Calculated properties

1. orthorhombic BaCo$_{2}$Ga$_{5}$(010) surface [Immm, #71], 10.3 Å thin film: PBEsol surface formation energy 1.19 J m⁻²
2. Ag3Te2 [P-421m], (001) surface, 10.2 Å film: HSE06 (remark: doubtful: it includes the strain energy of another functional's geometry) surface formation energy 0.20 J m⁻²
3. tetragonal MoCu$_{4}$(110) surface [I4/mmm, #139], 3.6 Å thin film: PET-OMat-S (machine-learned potential) surface formation energy 1.73 J m⁻²
4. cubic ScZrNi$_{2}$(110) surface [Fm$\bar{3}$m, #225], 6.7 Å thin film: GAM surface formation energy 1.69 J m⁻²
5. orthorhombic lanthanum titanium trioxide(100) surface, 8.4 Å thin film: HSE06 (remark: doubtful: it includes the strain energy of another functional's geometry) surface formation energy 1.01 J m⁻²
6. cubic Mn$_{2}$FeSn(110) surface [F$\bar{4}$3m, #216], 6.3 Å thin film: PBEsol surface formation energy 2.10 J m⁻²
7. SiC [Cm], (010) surface, 4.4 Å film: SevenNet-0 (machine-learned potential) surface formation energy 0.66 J m⁻² [experiment: SiC (phase not stated): mean surface energy 2.8 J/m² (ceramic)]
8. hexagonal ordered Ta$_{0.5}$Nb$_{0.5}$N(10$\bar{1}$0) surface [P$\bar{6}$2m, #189], 14.6 Å thin film: r2SCAN+SOC (remark: doubtful: it includes the strain energy of another functional's geometry) surface formation energy 3.32 J m⁻²
9. Sc2ZnGa [Fm-3m], (110) surface, 11.7 Å film: r²SCAN surface formation energy 1.42 J m⁻²
10. orthorhombic Ca$_{2}$In$_{3}$(100) surface [Fdd2, #43], 10.8 Å thin film: PBEsol surface formation energy 0.77 J m⁻²
11. UBi2O6 [P-3m1], (11-20) surface, 3.9 Å film: PBEsol surface formation energy 0.39 J m⁻²
12. orthorhombic In$_{2}$Ga$_{3}$As$_{2}$Sb$_{3}$(100) surface [Imm2, #44], 8.6 Å thin film: HSE06 (remark: doubtful: it includes the strain energy of another functional's geometry) surface formation energy 0.48 J m⁻²
13. HgGa4P4Se [R3m], (11-20) surface, 7.8 Å film: PBEsol surface formation energy 0.65 J m⁻²
14. monoclinic Ni$_{3}$Si$_{4}$(010) surface [C2/m, #12], 7.2 Å thin film: AM05 (remark: doubtful: it includes the strain energy of another functional's geometry) surface formation energy 2.06 J m⁻²
15. triclinic RbICl(100) surface [P$\bar{1}$, #2], 18.3 Å thin film: LDA (remark: doubtful: it includes the strain energy of another functional's geometry) surface formation energy 0.20 J m⁻²
16. Sr2AuSb [Fm-3m], (110) surface, 8.2 Å film: r²SCAN surface formation energy 0.57 J m⁻²